## InAlN₂ [P3m1, No. 156], neutral In(Al), 36-atom cell
DFT-PBEsol results
mean outward relaxation of the nearest neighbours around the defect: 0.204 Å
greatest distance moved by any host atom: 0.217 Å

## Sc₃InN₄ [I4/mmm, No. 139], neutral In(Sc) (site 2 of 2), 32-atom cell
DFT-PBEsol results
mean outward relaxation of the nearest neighbours around the defect: 0.050 Å
greatest distance moved by any host atom: 0.081 Å

## Mg4AlSb [R-3m], neutral Sb-on-Mg antisite (10-fold site), 24-atom cell
DFT-PBEsol results
mean outward relaxation of the nearest neighbours around the defect: 0.020 Å
greatest distance moved by any host atom: 0.117 Å

## VW₄Ge₃Si₇ [Cm, No. 8], neutral Vac(Si) (site 3 of 7), 30-atom cell
DFT-PBEsol results
mean outward relaxation of the nearest neighbours around the defect: -0.023 Å
greatest distance moved by any host atom: 0.134 Å

## Ge₃Si₃N₈ [R3, No. 146], neutral V(N) (next to 2 Ge and 1 Si), 28-atom cell
DFT-PBEsol results
mean outward relaxation of the nearest neighbours around the defect: -0.102 Å
greatest distance moved by any host atom: 0.282 Å

## Cd₄HgS₅ [Cm, No. 8], neutral Hg(Cd) (site 4 of 4), 30-atom cell
DFT-PBE results
mean outward relaxation of the nearest neighbours around the defect: 0.021 Å
greatest distance moved by any host atom: 0.023 Å

## WMoCSi [P3m1, No. 156], neutral V(Si), 36-atom cell
DFT-r2SCAN results
mean outward relaxation of the nearest neighbours around the defect: 0.000 Å
greatest distance moved by any host atom: 0.124 Å

## alpha-bismuth triborate, neutral V(O) (site 2 of 3), 30-atom cell
DFT-r2SCAN results
remark: doubtful: the result may have an error that comes from the set-up or the analysis
mean outward relaxation of the nearest neighbours around the defect: -0.086 Å

## tantalum digermanide [P3₂12, No. 153], neutral Ge(Ta), 27-atom cell
DFT-PBE results
mean outward relaxation of the nearest neighbours around the defect: 0.046 Å
greatest distance moved by any host atom: 0.210 Å

## Ga5P2As3 [Cm], neutral As vacancy (site 2 of 3), 30-atom cell
DFT-PBE results
mean outward relaxation of the nearest neighbours around the defect: -0.250 Å
greatest distance moved by any host atom: 0.397 Å

## ThB6 [Pm-3m], neutral B vacancy, 28-atom cell
DFT-r2SCAN results
mean outward relaxation of the nearest neighbours around the defect: -0.055 Å
greatest distance moved by any host atom: 0.071 Å

## Pb₂AlNbO₆ [P4/mmm, No. 123], neutral Pb(Al), 40-atom cell
DFT (LDA) results
mean outward relaxation of the nearest neighbours around the defect: 0.140 Å
greatest distance moved by any host atom: 0.156 Å

## InGa₃Sb₄ [P-4m2, No. 115], neutral Ga(In), 32-atom cell
DFT-r2SCAN results
mean outward relaxation of the nearest neighbours around the defect: -0.127 Å
greatest distance moved by any host atom: 0.129 Å

## half-Heusler TiPtSn, neutral V(Pt), 24-atom cell
DFT-r2SCAN results
mean outward relaxation of the nearest neighbours around the defect: -0.102 Å
greatest distance moved by any host atom: 0.160 Å

## SnGeO₄ [Pmn2₁, No. 31], neutral V(O) (next to 2 Ge and 1 Sn), 24-atom cell
DFT-PBEsol results
mean outward relaxation of the nearest neighbours around the defect: -0.123 Å
greatest distance moved by any host atom: 0.513 Å

## ε-dititanium nitride, neutral V(N), 24-atom cell
DFT-PBE results
mean outward relaxation of the nearest neighbours around the defect: 0.029 Å
greatest distance moved by any host atom: 0.063 Å